First-principles data

1. BaCuZnIn [R3m], on the lattice of BaPtZnIn: BLYP N(E) within ~0.2 eV of E_F 0.734 states/eV per atom, avg. Fermi velocity v_F 4.094 10⁵ m/s
2. Zr3MoSi2 [Fmm2]: r2SCAN+SOC average volume per atom 17.8 Å3/atom
3. Y2FeZnC [P4/mmm]: HSE06 wavenumber of the lowest-lying optical phonon at the Brillouin zone centre (negative if imaginary) 65.81 cm-1
4. Sr2BiSbO6 [R-3]: SevenNet-0 (machine-learned potential) isotropic shear modulus μ (Hill approximation) 45.13 GPa, VRH Young's modulus 120.0 GPa, highest Gamma-point phonon wavenumber of the calculated cell 640.9 cm-1, Poisson's ratio (Hill) 0.330, longitudinal sound velocity v_l (polycrystalline) 5.212 km/s, transverse sound velocity v_t of the polycrystalline aggregate 2.627 km/s
5. Zn5S3Te2 [C2], under uniaxial strain of +3% in the [010] direction: HSE06 calculated bandgap energy 2.38 eV
6. PtAgCu3 [Cm]: r2SCAN unit-cell edge length a 4.699 Å, b-axis lattice constant 2.708 Å, c-axis lattice parameter 10.79 Å, ρ_calc 12.06 g/cm^3, nearest-neighbor distance averaged over all atoms 2.596 Å, avg. distance from Pt to its 12 NNs 2.681 Å
7. anatase-type TaNO, -3% (001) biaxial strain: MS0 energy relative to the unstrained structure 27.13 meV/atom, average in-plane normal stress (+ tensile, − compressive) -10.02 GPa
8. MgHf2In [Fm-3m]: PET-OMAD-S (machine-learned potential) average volume per atom 20.7 Å3/atom
9. SeO2 [Aea2]: HSE06+D3(BJ) calculated bandgap energy 2.70 eV
10. NaMoGa2F6 [Fm-3m]: r2SCAN (remark: without LO-TO splitting) highest-frequency Γ mode without LO–TO splitting 554 cm-1
11. PbAgBi [P63mc]: HSE06 (remark: without LO-TO splitting) highest-frequency Γ mode without LO–TO splitting 106 cm-1
12. PdP2O6 [Pmna], +3% uniaxial strain along [100], other dimensions held: HSE06 wavenumber of the lowest-lying optical phonon at the Brillouin zone centre (negative if imaginary) 48.53 cm-1
13. Mg3Cu2In [P4/mmm], using the Mg3Pd2In cell parameters: r2SCAN ρ_0 × λ (∥ c) 10.24 10⁻¹⁶ Ω m²
14. HfTiSn2C4 [P3m1], -3% biaxial strain in the (11-20) plane, other dimensions held: PBEsol (remark: doubtful) ε_∞ (isotropic average) 12.16, n_∞ (orientational average) 3.487
15. Sc2GaAlN4 [P4/mmm]: PBEsol wavenumber of the lowest-lying optical phonon at the Brillouin zone centre (negative if imaginary) 114.9 cm-1
16. RbAlPH [P63mc]: LDA (remark: doubtful: it includes the strain energy of another functional's geometry) formation energy -0.53 eV per atom